DFT results

Compound, Case, Theory, Remark, Energy relative to AbA BaC stacking [meV per unit cell], Interlayer spacing between the facing atomic planes [Å], Electrostatic potential step (vacuum above minus below) [mV]
bilayer of PtSSe (Se-Pt-S from the bottom) on H-MoTe2 in AbA AcB stacking, "sites lettered from the bottom, anions in capitals, strained to a common lattice", r2SCAN+rVV10, not checked against measurements, 83.27, 4.024, -789.2